Computed values

r²SCAN run on Nb₂CTeSe (P3m1, trigonal) finished: ρ (I ∥ a) at 300 K = 72 μΩ·cm, ρ_c(300 K) = 1400 μΩ·cm